## sigma-5 (210)[001] symmetric tilt grain boundary in fcc Cu with N impurity, solute coverage of one atom per 0.86 nm²
GGA-PBEsol results
remark: only its sign in r2SCAN was checked against measurements
Rice-Wang change in work of separation per solute atom, solute at its most stable site on either fracture surface (negative if embrittling): -0.49 eV

## Zn solute at the (20-21)[1-210] symmetrical tilt grain boundary in hcp Ru, solute coverage of one atom per 0.72 nm²
r²SCAN results
remark: only its sign was checked against measurements; the host has moments that may be an artifact
Rice-Wang change in work of separation per solute atom, solute at its most stable site on either fracture surface (negative if embrittling): -0.82 eV
change in work of separation per area, solute in the most favourable surface site on either side of the fracture: -0.18 J m⁻²

## N at the Σ5 (310)[001] symmetric tilt grain boundary in bcc Mo, one solute atom per 0.78 nm²
RPBE results
remark: only its sign in r2SCAN was checked against measurements
Rice-Wang change in work of separation per solute atom, solute at its most stable site on either fracture surface (negative if embrittling): -0.97 eV